Computed values

Within the study of a defect (r2SCAN, against HSE06's band edges, with one trapped carrier's self-interaction removed), In on Si's site in Zn2SnSiN4 (Pmn21) is found to have a defect formation energy for a midgap Fermi level, minimized over the allowed atomic chemical potentials of 1.88 eV. Within derived from r2SCAN, and from the RPA on the lowest face (on RPBE's orbitals, with r2SCAN's relaxation), NiCoV6 (Pm-3) is found to have a product of shear modulus and interatomic spacing divided by the surface energy in the random phase approximation of 8.2.